- MgCdSeS (Pc): hybrid DFT (HSE06) (remark: doubtful: it includes the strain energy of another functional's geometry) energy of mixing ΔE_mix (reference states: MgCdSe₂ and MgCdS₂, both in space group Pc) 20.65 meV atom⁻¹
- Mg₂Cd₂Se₃S (P1): optPBE-vdW energy of mixing ΔE_mix (reference states: MgCdSe₂ and MgCdS₂, both in space group Pc) -5.992 meV atom⁻¹